With r²SCAN, we obtain for H|Ge1Si1|Cl at −1.5% strain with 16.5×10¹² holes per cm² a Stark shift of the gap of 43 meV.